First-principles data

α-cristobalite SiO2(101) surface with a single-silanol density of 4.9 nm⁻², reaction O-SiH3* + N2O → O-SiH2(OH)* + N2 (oxidant's insertion; following O-H* + SiH3(NiPr2) → O-SiH3* + HNiPr2; the grafted Si is bonded to one O of the surface), 1.63 nm² cell by rev-vdW-DF2//r2SCAN+rVV10 (remark: not checked against measurements) => ΔE‡ (from the adsorbed state) 1.90 eV, ΔETS with reactants at infinite separation as reference 1.65 eV, reverse activation energy from the adsorbed products 5.57 eV, energetic span δE, max(Ej − Ei) with state j after state i, desorption included 1.90 eV
monolayer MoS2, with one top S in 16 missing, etch step SOCl2(g) → Cl (on 3 Mo) + SOCl (near the surface, with no covalent bond to it) (SOCl2 breaking its S-Cl bond), 1.40 nm² cell by r2SCAN+rVV10 (remark: not checked against measurements; the path was followed in a higher electronic state) => barrier height ΔE‡ above the adsorbed pre-reaction complex 0.23 eV, saddle-point energy relative to the separated-reactant asymptote -0.17 eV, backward barrier 1.05 eV, effective barrier (largest energy rise from an earlier to a later state along the pathway) 0.23 eV
Si0.5Ge0.5(100)-(2×1), with one Cl on each dimer atom, etch step (*Ge)2(*SiCl)GeCl + HCl(g) → (*Ge)(*SiCl)GeCl2 + *GeH (HCl breaking the Ge-Ge back bond), at the Ge that starts bonded to Cl at 2.16, Ge at 2.44, Ge at 2.45 and Si at 2.47 Å, whose 2.45 Å bond breaks, 1.22 nm² cell by HSE06-D3(BJ)//r2SCAN+rVV10 with a ωB97M-V cluster correction (remark: r2SCAN+rVV10 missed its lab check on barriers; a lower path may exist; one random arrangement of the alloy) => barrier height ΔE‡ above the adsorbed pre-reaction complex 2.08 eV, saddle-point energy relative to the separated-reactant asymptote 1.92 eV, backward barrier 1.55 eV, effective barrier (largest energy rise from an earlier to a later state along the pathway) 2.08 eV
a-Al2O3 slab with 7.2 surface OH per nm², reaction O-H* + SnCl4 → O-SnCl3* + HCl, 1.11 nm² cell by r2SCAN+rVV10 (remark: this method missed its lab check on barriers; one patch of a glass that a learned potential made; other bonds change too; the products lie above the transition state; the slab has a lower form) => barrier height measured from the adsorbed state 0.53 eV, ΔE‡ relative to the separated reactants -1.07 eV
otherwise H-passivated Si(001)-2×1 surface, reaction SnH3* → SnH* + H2(g) (elimination from an adsorbed fragment; the group's H leaves with one of its own H atoms) at the two atoms of one dimer (Si-SnH3 and Si-H), 2.36 nm² cell by ωB97M-V//r2SCAN+rVV10 with a CCSD(T) cluster correction (remark: not checked against measurements; a higher saddle may lie on the way; a lower path may exist; the surface rearranged as it relaxed) => activation energy Ea 1.49 eV, reverse activation energy from the adsorbed products 0.94 eV
β-phase Si3N4(0001) with surface group densities of 6.0 nm⁻² (NH2) and 6.0 nm⁻² (NH), reaction N-H* + Hf(NEtMe)4 → N-Hf(NEtMe)3* + HNEtMe (first ligand exchange), 1.50 nm² cell by r2SCAN+rVV10 (remark: this method missed its lab check on barriers) => ΔE‡ (from the adsorbed state) 0.87 eV, ΔETS with reactants at infinite separation as reference -0.11 eV, reverse activation energy from the adsorbed products 0.38 eV
Ge(100)-p(2×2) (bare surface, buckled dimers), reaction B2H6 → B2H5* + H*, 1.28 nm² cell by r2SCAN+rVV10 (remark: this method missed its lab check on barriers; a lower path may exist; other bonds change too) => barrier height measured from the adsorbed state 0.55 eV, ΔE‡ relative to the separated reactants 0.18 eV